Simulation summary

compound	space group	case	theory	lowest zone-center optical phonon frequency (negative if imaginary) [cm^-1]
In3GaAl2N6	P3m1, #156	-	MACE-MPA-0+D3(BJ) (machine-learned potential)	46.64
rock-salt ZrN	Fm-3m	-2.4% uniaxial strain along [110]	PBEsol	492.4
Sn5C3	P-43m, #215	-	PET-OMat-S (machine-learned potential)	69.07
TaNbSe5	I4mm, #107	-	MACE-MPA-0 (machine-learned potential)	-56.02